Computed values

Formula & System & Theory & Remark & Mean energy of the Zr d level in the conduction band relative to the VBM [eV] & Lower edge of the Zr d level in the conduction band relative to the VBM [eV] & top of the Zr-derived d level resonant in the conduction band, referenced to Ev [eV] & Fractional occupancy f of the Zr d resonance in the conduction band [%] & Zr site-projected character of the CB-resonant Zr d state [%] \\
\hline
α-Ga2O3 (R-3c) with 1.56 % of the Ga atoms substituted by Zr, i.e. 6.5×10²⁰ Zr per cm³ & periodically doped with neutral impurities, r2SCAN cell parameters from before doping, excluding SOC & TASK on r2SCAN geometries & not checked against measurements & 6.11 & 6.04 & 6.23 & 0.0 & 71 \\
substitutionally Zr-doped Zn2SnO4 (P4122) (12.5% of Zn sites, 3.1×10²¹ cm⁻³) & uncharged dopants in a regular array, each next to 4 oxygen atoms, r2SCAN lattice as before doping, point symmetry 1 at the dopant, SOC ignored & HSE06 on r2SCAN geometries & not checked against measurements; the host is distorted throughout the cell; another form is close in energy, and other methods may prefer it & 6.45 & 5.19 & 7.59 & 0.0 & 46 \\